With B2GP-PLYP-D3(BJ)//ωB97X-D3(BJ), we obtain for gaseous FeH(CO)4 (name: tetracarbonylhydridoiron) (remark: not checked against measurements; the double hybrid and the other functionals disagree) an EA_vert of 3.20 eV, an AEA of 4.06 eV and an anion vertical detachment energy of 4.53 eV.
Calculations on gaseous CClI (name: chloroiodomethylene) with PBE0-D3(BJ)//ωB97X-D3(BJ) (remark: not checked against measurements) yield an EA_vert of 1.72 eV, an AEA of 2.05 eV and an anion vertical detachment energy of 2.32 eV.
With CCSD(T)//ωB97X-D3(BJ), we obtain for gaseous NiF (name: nickel monofluoride) (remark: not checked against measurements; not a one-electron transition, so may not be a spectrum's first strong band) an EA_vert of 1.34 eV.
With CCSD(T)//ωB97X-D3(BJ), we obtain for gaseous BH2Br (name: bromoborane) (remark: not checked against measurements) an EA_vert of 0.01 eV, an AEA of 0.25 eV and an anion vertical detachment energy of 0.78 eV.
With ωB97M-V//ωB97X-D3(BJ), we obtain for gaseous IrF6 (name: iridium hexafluoride) (remark: not checked against measurements; far from the other functionals; includes a large, rough spin-orbit shift) an EA_vert of 5.74 eV and an anion vertical detachment energy of 6.36 eV.
Calculations on gaseous OsI2 (name: osmium diiodide) with ωB97M-V//ωB97X-D3(BJ) (remark: not checked against measurements; probably a little low, as the bonds to iodine come out too short) yield an EA_vert of 2.80 eV and an anion vertical detachment energy of 2.88 eV.
With ωB97M-V//ωB97X-D3(BJ), we obtain for gaseous C6F5 (name: pentafluorophenyl radical) (remark: not checked against measurements) an EA_vert of 2.84 eV and an anion vertical detachment energy of 3.56 eV.
Calculations on gaseous Fe(CO)4(NH3) (name: amminetetracarbonyliron) with ωB97M-V//ωB97X-D3(BJ) (remark: not checked against measurements) yield an EA_vert of 0.07 eV and an anion vertical detachment energy (anion consists of loosely bound fragments) of 2.83 eV.